{"formula": "SrCo2Ga", "sg": "R-3m", "xc": "DFT (r2SCAN)", "magnetization M [μB per atom]": 0.00}
{"formula": "MnVSe4", "sg": "P2/m", "xc": "r2SCAN+rVV10", "magnetization M [μB per atom]": 0.69}